Computed values

We ran r²SCAN on tetragonal Sc$_{2}$ZrAg$_{3}$ (P4/mmm) (in the Sc$_{2}$ZrPd$_{3}$ lattice) and found that its theoretical band-gap energy is 0.00 eV.
When AlB2-type HfB$_{2}$ (uniaxially strained by -1% along [1-100]) is calculated with SOGGA (remark: without LO-TO splitting), the highest phonon wavenumber at q = 0 (without LO–TO splitting) is 868 cm^-1.